Task: estimate the DFT (PBE) result for HfGe4SiN8 (space group R3m).
Answer: conduction-band effective mass 0.19 m_0

Q: What does HSE06@PBE give for rhombohedral potassium bismuth oxide KBiO₂ (space group R3̄m)?
A: The calculated band gap is 1.84 eV.

Q: What does CHGNet 0.3.0 (machine-learned potential) give for zinc-blende magnesium sulphide?
A: The elastic stiffness constant C11 is 43.09 GPa, the elastic stiffness constant C12 is 49.28 GPa and the elastic stiffness constant C44 is 3.74 GPa.

Task: estimate the SCAN result for monoclinic ordered AlP₀.₈As₀.₂ (space group Cm).
Answer: harmonic average of the effective mass of holes over crystal directions 0.380 m_0